DFT results

| Compound | Space group | Method | Remark | Surface formation energy [J/m²] |
|---|---|---|---|---|
| LiZn5Sn5VN12 (011) | Pc | r2SCAN | may be polar | 1.58 |